TaN(112̄0) (P6̄m2) contact to hexagonal GaN(112̄0) / r2SCAN+rVV10 with HSE06 band edges (remark: this method failed a lab check: a barrier's change between two metals on one substrate) / Schottky barrier to the conduction band: 1.27 eV / Schottky barrier to the valence band: 1.93 eV [lab value: TaN on GaN: Schottky barrier for electrons = 0.68 eV]